{"compound": "Cu2AgCsBr4", "space_group": "I222", "method": "r2SCAN+rVV10", "number of electrons in occupied 5p states per Cs atom": 6.0, "barycentre of the filled part of the Cs 5p band referenced to the valence band edge E_v [eV]": -7.91, "number of electrons in occupied 4d states per Ag atom": 9.9, "barycentre of the filled part of the Ag 4d band referenced to the valence band edge E_v [eV]": -2.85, "number of electrons in occupied 3d states per Cu atom": 9.8, "barycentre of the filled part of the Cu 3d band referenced to the valence band edge E_v [eV]": -1.21}
{"compound": "Zn2Ag10Ca", "space_group": "Fmmm", "method": "r²SCAN", "number of electrons in occupied 4d states per Ag atom": 9.9, "centroid of the occupied Ag 4d PDOS (E_F = 0) [eV]": -4.91, "number of electrons in occupied 3d states per Zn atom": 10, "centroid of the occupied Zn 3d PDOS (E_F = 0) [eV]": -7.69}
{"compound": "C11H17N5O", "space_group": "P-1", "method": "r2SCAN+rVV10", "number of electrons in occupied 2p states per N atom": 3.3, "barycentre of the filled part of the N 2p band referenced to the valence band edge E_v [eV]": -3.99}
{"compound": "Au2Ba6S", "space_group": "Pnnm", "method": "r²SCAN", "number of electrons in occupied 5p states per Ba atom": 6.0, "centroid of the occupied Ba 5p PDOS (E_F = 0) [eV]": -14.62, "number of electrons in occupied 5d states per Au atom": 9.8, "centroid of the occupied Au 5d PDOS (E_F = 0) [eV]": -4.79, "number of electrons in occupied 3p states per S atom": 5.5, "centroid of the occupied S 3p PDOS (E_F = 0) [eV]": -3.70}